Simulation summary

Q: What does PBEsol give for random substitution of copper by aluminum in copper (No. 225) (2.9 per 100 lattice sites)?
A: The typical distance from Al to the nearest Al is 3.95 Å, the typical distance from Al to the nearest Cu is 2.52 Å and the typical distance from Cu to the nearest Cu is 2.51 Å.

Task: estimate the r2SCAN result for Pt substituting for Al at the (110) antiphase boundary in rhodium aluminide (No. 221) (with a shift of 1/2[1-11], after sliding sideways from the ideal structure).
Answer: Bader charge of Pt (on the site nearest the fault plane) -1.03 e, distance from Pt to its nearest atom (on the site nearest the fault plane) 2.583 Å, Bader charge of Pt (far from the fault) -0.78 e, distance from Pt to its nearest atom (far from the fault) 2.664 Å and relaxation volume (far from the fault) 4.2 Å³

Task: estimate the ωB97X-D3(BJ) result for gaseous TiBr2⁺ (doublet, cation of: titanium dibromide).
Answer: zero-point energy 0.055 eV

Q: What does HSE06 ΔSCF on r2SCAN geometries give for an O atom (of a hydroxyl; neighbours Ga at 1.93 Å (which has 5 O), In at 2.12 Å (5 O); H at 0.993 Å; 0.99 Å from the defect) at interstitial H (charge +1; as a hydroxyl; nearest metals Ga at 2.4 Å, In at 2.6 Å, In at 2.6 Å, In at 2.9 Å and In at 3.2 Å) in amorphous oxide of In and Ga in the atomic ratio 1:1 (remark: a learned potential made the glass; without the cell's charged background, about 0.2 eV higher per unit of positive charge)?
A: The core-level O 1s binding-energy shift (relative to its element's mean in the defect-free film) is 1.70 eV.

Task: estimate the B3LYP-D4/C-PCM with no outer waters result for [Zn(C2H8N2)(H2O)4]²⁺ dissolved in water (octahedral, singlet, ligand bound by 2 amine N; ligand, in any protonation state: ethylenediamine).
Answer: O-H bond length of the most positive H 0.971 Å, zero-point energy 555.5 kJ/mol and coordination number of Zn 6

Q: What does HSE06 give for interstitial O in amorphous InGaZnO4 (cooled at 3 K/ps) (at a site where it rests at charge 0 as a peroxide ion, with O bonded to Ga at 1.93 Å, Ga at 1.94 Å, and O bonded to In at 2.25 Å, Zn at 2.38 Å) (remark: a learned potential made the glass; not checked against measurements, and a related check on crystals missed; a single hole may be bound too weakly; one site in one model)?
A: The effective correlation energy U is -0.56 eV.

Task: estimate the DD-PBE0 result for interstitial O in amorphous In-Ga oxide (In:Ga = 1:5) (at a site where it rests at charge 0 as a peroxide ion, with O bonded to Ga at 1.93 Å, Ga at 2.01 Å, and O bonded to Ga at 1.94 Å, Ga at 2.18 Å) (remark: a learned potential made the glass; not checked against measurements, and a related check on crystals missed; a single hole may be bound too weakly; one site in one model).
Answer: transition level below conduction band (0/-1) 1.41 eV, transition level below conduction band (-1/-2) 2.40 eV, transition level above valence band (0/-1) 2.97 eV and transition level above valence band (-1/-2) 1.98 eV

Q: What does r2SCAN+rVV10//rev-vdW-DF2 give for CHCO adsorbed on Rh(111) (remark: the same calculation in rev-vdW-DF2 missed its lab check; the slab's lower magnetic state isn't used)?
A: The formation energy (against CH4(g), H2O(g) and H2(g)) is 2.70 eV.

Task: estimate the B2GP-PLYP-D3(BJ)//ωB97X-D3(BJ) result for gaseous Cu(NEtMe) (name: (ethylmethylamido)copper) (remark: not checked against measurements).
Answer: vertical ionization energy 6.98 eV, adiabatic ionization energy 6.70 eV, vertical electron affinity 0.71 eV, adiabatic electron affinity 0.78 eV and anion vertical detachment energy 0.90 eV

Task: estimate the harmonic transition-state theory on r2SCAN+rVV10//rev-vdW-DF2 result for the conversion of Mo(NH2)F3* and H* to Mo(NH2)F2* and HF* on the mixed Mo–N termination of β-Mo2N(001) (remark: the same calculation in rev-vdW-DF2 missed its lab check on barriers).
Answer: log10 of the backward rate constant in s⁻¹ (300 °C, per site at unit coverages) 10.1

Q: What does r2SCAN-D4/SMD//B3LYP-D4 with no outer waters give for the aqueous conversion of [Cr(OH)4(H2O)2]⁻ (octahedral, quartet) to [Cr(OH)4(H2O)]⁻ (square pyramidal, quartet) (balanced by liquid water) (remark: not checked against measurements)?
A: The standard Gibbs energy change at 25 °C is 21.2 kJ/mol.

Q: What does r2SCAN give for the (0001) SF with the Zhdanov sequence (2,3) in carborundum (No. 186) (6H polytype, Zhdanov numbers counted towards the Si face) (remark: not checked against measurements)?
A: The fault energy is 1.6 mJ/m².

Q: What does B2GP-PLYP-D3(BJ)//ωB97X-D3(BJ) give for the gas-phase dissociative ionization e⁻ + AlHMeCl → AlHMe + Cl⁺ + 2 e⁻ (remark: not checked against measurements)?
A: The thermochemical threshold energy at 0 K is 18.05 eV.

Q: What does ωB97X-D3(BJ) give for the product complex of the gas-phase reaction Al(CH3CH(CH3)O)(CH3)2 + Si(OH)(OSiH3)3 → Al(OSi(OSiH3)3)(CH3)2 + CH3CH(CH3)OH (singlet; second reactant: a molecular model of a lone silanol; surface modeled: silica)?
A: The entropy at 298 K and 1 bar relative to the separated reactants is -244.8 J/(mol K) and the total Hirshfeld charge on the first reactant's atoms is 0.15 e.

Q: What does HSE06 on r2SCAN geometries (VASP) give for interstitial lithium at a (110) antiphase domain boundary in gallium monophosphide (No. 216) (after sliding sideways from the ideal structure, charge +1, relative to its lowest site in the bulk) (remark: not checked against measurements)?
A: The site energy (1.1 Å from the fault's middle, beside 3 P and 1 Ga) is 0.139 eV and the site energy (4.8 Å from the fault's middle, beside 4 P) is -0.011 eV.

Task: estimate the r2SCAN-D4//ωB97X-D3(BJ) result for I-atom loss on electron ionization of gaseous ZrI2 (products: ZrI⁺ + I + 2 e⁻) (remark: not checked against measurements).
Answer: thermochemical threshold energy at 0 K 10.36 eV

Task: estimate the r2SCAN-D4//ωB97X-D3(BJ) result for the gas-phase dissociation BCl3(OH2) → BCl3 + H2O (remark: not checked against measurements).
Answer: bond dissociation energy at 0 K 0.21 eV

Q: What does r2SCAN+rVV10//rev-vdW-DF2 give for NH3 on Mo(321) (remark: the same calculation in rev-vdW-DF2 missed its lab check on binding energies)?
A: The harmonic free energy of adsorption at 10 Pa (200 °C) is -0.19 eV, the harmonic free energy of adsorption at 10 Pa (300 °C) is 0.02 eV and the harmonic free energy of adsorption at 10 Pa (400 °C) is 0.23 eV.

Q: What does harmonic transition-state theory on RPBE//rev-vdW-DF2 give for the surface reaction CHNH_ads → HCN_ads + H_ads on HfN(100), Hf/N termination (remark: the program warned about an electronic state)?
A: The log10 of the forward rate constant in s⁻¹ (200 °C) is -0.8, the log10 of the forward rate constant in s⁻¹ (300 °C) is 1.6, the log10 of the forward rate constant in s⁻¹ (400 °C) is 3.4 and the log10 of the backward rate constant in s⁻¹ (300 °C, per site at unit coverages) is 0.3.

Q: What does r2SCAN give for a Ga atom (bonded to 4 O at 1.81 to 1.88 Å) in amorphous In-Ga-Zn oxide (In:Ga:Zn = 1:2:1) (defect-free, quenched sample 2) (remark: such values missed their lab check; a learned potential made the glass)?
A: The quadrupole coupling C_Q of ⁷¹Ga is 17.2 MHz and the field-gradient asymmetry η is 0.66.

Task: estimate the r2SCAN+rVV10 result for a C atom (bonded to 2 H and 2 C; C-C 1.50 to 1.52 Å) of intact adsorbed Ru(EtCp)2 on bare RuAl(110) (coverage 1.00 per nm²) (remark: partly dissociated, with a bond stretched by over 18%; at best metastable, as a reacted form is lower).
Answer: bond length C-H 1.10 Å and height above the adsorbate-free surface's top heavy atom 3.2 Å

Task: estimate the harmonic transition-state theory on rev-vdW-DF2 result for the reaction of adsorbed H2 with adsorbed Br to give adsorbed HBr and adsorbed H on the Si-terminated (112) surface of tetragonal MoSi2 (remark: this method missed its lab check on barriers).
Answer: log10 of the forward rate constant in s⁻¹ (200 °C, per site at unit coverages) -0.6, log10 of the forward rate constant in s⁻¹ (300 °C, per site at unit coverages) 1.1, log10 of the forward rate constant in s⁻¹ (400 °C, per site at unit coverages) 2.3 and log10 of the backward rate constant in s⁻¹ (300 °C, per site at unit coverages) 10.5

Q: What does r2SCAN+rVV10//rev-vdW-DF2 give for the Ir(211) surface with adsorbed 1,3-cyclohexadiene (1.82 nm² cell, chd: 1,3-cyclohexadiene) (remark: not checked against measurements; a forced packing, past saturation)?
A: The mean adsorption energy per adsorbate (negative if bound) (4.4 per nm²) is -1.34 eV.

Q: What does PBEsol ΔSCF on r2SCAN+rVV10 geometries give for a Cl atom (in C3H7Cl2Si; bonded to Si; one of 2 alike) of reacted Si(nPr)Cl3 (split into C3H7Cl2Si (on O) and Cl (with no bond to the surface)) on amorphous Al2O3 with 7.2 OH per nm² (coverage 0.90 per nm²) (remark: not checked against measurements; one small patch, and a learned potential made the glass; the surface is metastable, as it has a lower form; other products may be lower)?
A: The core-level Cl 2p3/2 binding-energy shift (relative to Cl bonded to Si in gaseous Si(nPr)Cl3) is -0.93 eV.